First-principles data

Task: estimate the HSE06 result for the vacancy-silicon pair (v$_{O}$–Si$_{Hf}$) in ferroelectric orthorhombic HfO$_{2}$ (charge -3, spin 1/2, on the O site with 3 Hf at a mean 2.10 Å, about C1 symmetry, nucleus: O with 4 Hf at 2.14 to 2.23 Å, 3.47 Å from the atom with the most spin) (remark: the electron may be partly the host's own).
Answer: isotropic hyperfine parameter a for ¹⁷O -14.1 MHz, uniaxial hyperfine constant b of the oxygen-17 nucleus (A∥ = a + 2b) -5.22 MHz, ¹⁷O quadrupole coupling constant 1.26 MHz, asymmetry parameter η 0.41, spin density integrated over the atom's Voronoi cell 0.062 electrons and spin-up minus spin-down s occupation in the atom's PAW sphere 0.002 electrons

Task: estimate the HSE06 result for the copper-gallium pair (Cu$_{i}$–Ga$_{Al}$) in α-Al$_{2}$O$_{3}$ (charge 0, spin 1/2, about C3 symmetry, nucleus: O with 4 Al at 1.81 to 1.99 Å, 4.33 Å from the atom with the most spin, mean of 3 alike) (remark: this charge is never the stable one).
Answer: isotropic hyperfine parameter a for ¹⁷O -6.92 MHz, uniaxial hyperfine constant b of the oxygen-17 nucleus (A∥ = a + 2b) -0.71 MHz, spin density integrated over the atom's Voronoi cell 0.005 electrons, spin-up minus spin-down s occupation in the atom's PAW sphere 0.001 electrons and N$_{p}$↑ − N$_{p}$↓ in the atom's PAW sphere 0.003 electrons

Q: What does DD-PBE0 on HSE06 geometries give for Ga on Hf's site next to N on O's site in HfZrO4 [Pc] (polar orthorhombic phase, Hf and Zr in alternate (001) planes, charge +1, spin 1/2, on the O site with 2 Hf and 1 Zr at a mean 2.11 Å, about C1 symmetry, nucleus: O with 2 Zr at 1.97 to 2.04 Å, 2.79 Å from the atom with the most spin)?
A: The isotropic hyperfine parameter a for ¹⁷O is -5.45 MHz, the uniaxial hyperfine constant b of the oxygen-17 nucleus (A∥ = a + 2b) is -3.24 MHz, the ¹⁷O quadrupole coupling constant is -1.07 MHz and the spin density integrated over the atom's Voronoi cell is 0.018 electrons.

Task: estimate the HSE06 result for Sn on Ga's site next to Zn on Ga's site in β-Ga2O3 [C2/m] (charge +1, spin 1/2, on the Ga site with 4 O at a mean 1.84 Å and the Ga site with 6 O at a mean 2.00 Å, about Cs symmetry, nucleus: O with 2 Ga at 1.80 to 1.88 Å and 1 Zn at 1.87 Å, 2.99 Å from the atom with the most spin, mean of 2 alike).
Answer: isotropic hyperfine parameter a for ¹⁷O -2.28 MHz, uniaxial hyperfine constant b of the oxygen-17 nucleus (A∥ = a + 2b) -3.70 MHz, ¹⁷O quadrupole coupling constant 6.21 MHz, asymmetry parameter η 0.40, spin density integrated over the atom's Voronoi cell 0.019 electrons and N$_{p}$↑ − N$_{p}$↓ in the atom's PAW sphere 0.018 electrons

Task: estimate the HSE06 result for the vacancy-hafnium pair (v$_{Y}$–Hf$_{Y}$) in cubic O$_{3}$Y$_{2}$ (charge -1, spin 1/2, on the Y site with 6 O at a mean 2.28 Å and the Y site with 6 O at a mean 2.28 Å, about C1 symmetry, nucleus: O with 4 Y at 2.26 to 2.33 Å, 2.79 Å from the atom with the most spin) (remark: this charge is never the stable one).
Answer: isotropic hyperfine parameter a for ¹⁷O -6.23 MHz, uniaxial hyperfine constant b of the oxygen-17 nucleus (A∥ = a + 2b) -7.20 MHz, ¹⁷O quadrupole coupling constant -1.26 MHz, asymmetry parameter η 0.27, spin density integrated over the atom's Voronoi cell 0.040 electrons and spin-up minus spin-down s occupation in the atom's PAW sphere 0.001 electrons

Task: estimate the PBEsol on HSE06 geometries result for the scandium-scandium pair (Sc$_{Zr}$–Sc$_{Zr}$) in baddeleyite (O$_{2}$Zr) (charge -1, spin 1/2, about C1 symmetry, nucleus: O with 2 Zr at 2.02 to 2.13 Å and 1 Sc at 2.06 Å, 2.79 Å from the atom with the most spin) (remark: this charge is never the stable one).
Answer: isotropic hyperfine parameter a for ¹⁷O -4.49 MHz, uniaxial hyperfine constant b of the oxygen-17 nucleus (A∥ = a + 2b) -8.65 MHz, ¹⁷O quadrupole coupling constant 0.85 MHz and spin density integrated over the atom's Voronoi cell 0.056 electrons

Q: What does PBEsol on HSE06 geometries give for the nitrogen-silver pair (N$_{O}$–Ag$_{Zn}$) in OZn (charge 0, spin 1, about C1 symmetry, nucleus: O with 3 Zn at 1.93 to 1.94 Å and 1 Ag at 2.25 Å, 3.44 Å from the atom with the most spin) (remark: the ground state is unsure)?
A: The isotropic hyperfine parameter a for ¹⁷O is -6.06 MHz, the uniaxial hyperfine constant b of the oxygen-17 nucleus (A∥ = a + 2b) is -4.70 MHz, the ¹⁷O quadrupole coupling constant is 1.06 MHz and the spin density integrated over the atom's Voronoi cell is 0.070 electrons.

Q: What does r²SCAN on HSE06 geometries give for sulfur incorporated on the oxygen sublattice in MgO (charge +3, spin 1/2, about C1 symmetry, nucleus: O with 6 Mg at 2.12 to 2.28 Å, 2.51 Å from the atom with the most spin) (remark: this charge is never the stable one; in a test radical the isotropic part was over 25% off the all-electron value)?
A: The isotropic hyperfine parameter a for ¹⁷O is -51.8 MHz and the uniaxial hyperfine constant b of the oxygen-17 nucleus (A∥ = a + 2b) is -48.8 MHz.